When wurtzite AlN with Sr on 4.17% of the cation sites and Si on 4.17% of the cation sites (stress-free, one quasi-random Al44Sr2Si2N48 cell, uniform polarization reversal through the layered hexagonal structure) is calculated with HSE06 on r2SCAN+rVV10 geometries (remark: not checked against measurements), the polarization reversal barrier is 283.1 meV per formula unit.
We ran ωB97M-V//r2SCAN+rVV10 on the ligand transfer F* + Zn(CH3)2 → CH3* + ZnF(CH3), which hands CH3 to a top Hf atom (originally bonded to 6 F) on HfF4(100) surface (1.52 nm² supercell) (remark: not checked against measurements) and found that its adsorption energy before reaction (negative if bound) is -0.84 eV, its reaction energy ΔE = E(separated products) − E(separated reactants) is 1.15 eV, its reaction energy before product desorption, relative to the separated reactants is -0.83 eV and its E_des(product) is 1.97 eV.
When the H interstitial paired with a Ga dopant on an Al site in alpha-Al2O3 (R-3c) (charge 0, spin 1/2, about C3 symmetry, nucleus: O with 3 Al at 1.85 to 1.95 Å, 1 Ga at 1.93 Å and 1 H at 2.07 Å, 2.07 Å from the atom with the most spin, mean of 3 alike) is calculated with r2SCAN on HSE06 geometries (remark: this charge is never the stable one), the ¹⁷O C_Q is 2.53 MHz and the Voronoi atomic spin population ρ is 0.062 electrons.
We ran ωB97M-V/SMD//B3LYP-D4 on the aqueous cleavage of the Si-Ge bond of SiH2(OH)-GeH3 (a cluster model of SiGe) by OH⁻ with N(CH3)4⁺ (3 further explicit waters, etchant at 1 mol/L, its parts already together, associative path) (remark: this method missed its lab check; the change with temperature is unreliable; ωB97M-V's barriers for Ge and SiGe are far above those from measured etch rates) and found that its overall free-energy barrier ΔG‡ (80 °C, largest climb from the reactants or any earlier minimum) is 51.5 kJ/mol and its log10(k_Eyring/s⁻¹) per bond at 80 °C with 1 mol/L pre-associated etchant is 5.3.
We ran ωB97X-D3(BJ) on the pre-reaction complex of the gas-phase protolysis Ta(CH3O)(CH3)2Cl2 + CH3OH → Ta(CH3O)2(CH3)Cl2 + CH4 (multiplicity = 1) and found that its H-C internuclear distance for the bond formed in going from reactants to products is 2.32 angstrom and its Mayer bond order of the H–C bond formed in the reaction is 0.00.
When thermal ALD of MoSi2 on Si-terminated hexagonal MoSi2(10-11) from MoCl5, then SiHCl3, then H2 (doses: 10 Pa for 2 s then 100 Pa for 10 s then 100 Pa for 10 s, with 5 s purges) is calculated with a mean-field microkinetic model on rev-vdW-DF2 (worse than guessing on published processes) (remark: this model missed its lab check; some by-products' volatility is assumed; saturation is unsure, as dense layers rebuild the surface; no growth of MoSi2; that may be false, as this functional puts deposition too far uphill), the net areal density of Mo atoms added per cycle at 200 °C is -0.044 atoms/nm² and the net areal density of Si atoms added per cycle at 200 °C is -0.088 atoms/nm².
When the band of the symmetric Mo-O stretch of O bonded to Mo and Zr (one mode per cell) at the reacting site after the step O-H* + MoO2Cl2 → O-MoO2Cl* + HCl on hydroxylated m-ZrO2(-111) surface at a bridging OH coverage of 4.5 nm⁻² (1.3 nm² surface cell) is calculated with PBEsol (remark: the product may have lower forms), the average interatomic distance in the bonds that stretch is 1.760 angstrom.
When the aqueous half-reaction [Cu(C2H3O2)3(H2O)2]⁻ + e⁻ ⇌ [Cu(C2H3O2)3]²⁻ + 2 H2O (ligand, in any protonation state: acetate) is calculated with ωB97M-V/SMD//B3LYP-D4 with 12 explicit outer waters (remark: the method's mean absolute error on like measurements is 0.19 V), the standard reduction potential E° versus the standard hydrogen electrode is -0.05 V.
When the reaction La* + 3 Cl* + 3 CH3OH(g) → La vacancy + La(OCH3)3(g) + 3 HCl(g) at a top La atom (originally bonded to 8 Cl) on LaCl3(10-10) surface (1.96 nm² supercell) is calculated with ωB97M-V//r2SCAN+rVV10 (remark: r2SCAN+rVV10 missed its lab check on which materials etch), the ΔE_rxn per atom removed (overall reaction) is 7.26 eV.
We ran RPBE ΔSCF on r2SCAN+rVV10 geometries on an F atom (bonded to 3 Mo of the surface; one of 2 alike) of reacted hexafluorobutadiene (split into C4F4 (on Mo) and 2 × F (on Mo)) on adsorbate-free Mo(110) (adsorbed at a surface density of 0.89 × 10¹⁴ per cm²) (remark: not checked against measurements; other products may be lower) and found that its core-level F 1s binding-energy shift (relative to F bonded to C in gaseous C4F6, a weighted mean over 6 such atoms, after adding the adsorbate-free surface's work function) is -5.06 eV.
We ran r2SCAN on an In dopant on a Ti site in TiAlN2 (I41/amd) (ordered alloy) (remark: not checked against measurements) and found that its solution energy of In relative to bulk In and bulk Ti is 5.45 eV.
We ran r2SCAN on an O dopant on a C site paired with a N dopant on a C site in 4H-SiC (P63mc) (C h site and C k site, spin polarization 1 μB at q=0, 0 μB at q=-1, metastable atomic arrangement at q=-1) (remark: one charge is never the lowest (negative U); one charge would lose its carrier to a band) and found that its mass-weighted atomic displacement between the relaxed 0 and -1 charge states is 2.63 amu^½ Å and its ΔR_max between charge states 0 and -1 is 0.29 angstrom.
When interstitially incorporated Co in amorphous Si4O5N2 (net charge -1, Fermi energy at midgap, cell average over ground-state sites) is calculated with PBEsol on r2SCAN geometries (remark: not checked against measurements; a learned potential made the glass), the solution energy relative to bulk Co is 3.60 eV and the dissolution energy with respect to a free Co atom is -2.22 eV.
When an ordered monolayer of the carboxylic acid C12H25NO2 (R-COOH → RCOO* + H*, R = 11-aminoundecyl, H* on a surface anion) on unpassivated (110) face of rutile-structured SnO2 (2.33 molecules/nm², 1 per cell) is calculated with rev-vdW-DF2 (remark: not checked against measurements; sensitive to the slab's thickness), the ΔE_rxn per molecule (vs uncoated surface + gas, negative if favourable) is -3.39 eV and the ΔE_rxn per unit area (vs uncoated surface + gas, negative if exothermic) is -7.9 eV/nm².
We ran RPBE on rescaled r2SCAN geometries on the V_N–Cl complex in HfN (Fm-3m) (remark: not checked against measurements; the small cell strains the interstitial, raising its energy) and found that its base-10 logarithm of the number of vacancies per host atom needed to bind half of the chlorine atoms at 100 °C is -64.7, its base-10 logarithm of the number of vacancies per host atom needed to bind half of the chlorine atoms at 400 °C is -35.6 and its base-10 logarithm of the number of vacancies per host atom needed to bind half of the chlorine atoms at 800 °C is -22.1.
We ran r2SCAN on HSE06 geometries on a F dopant on an O site paired with an Al dopant on a Ge site in α-quartz GeO2 (P3121) (charge +1, spin 1/2, about C1 symmetry, nucleus: Ge with 4 O at 1.73 to 1.74 Å, 3.54 Å from the atom with the most spin) (remark: HSE06, which gave the structure, may spread the hole too far) and found that its ⁷³Ge quadrupolar coupling constant is -6.58 MHz and its Voronoi atomic spin population ρ is -0.002 electrons.